Cu₂Ag₃ (P4/nmm) by r²SCAN -> theoretical density 10.00 g/cc, signed distance to the hull of all other phases (positive above) 39 meV atom⁻¹, cohesive energy per atom 3.24 eV/atom, density of states at the Fermi level 0.29 per eV per atom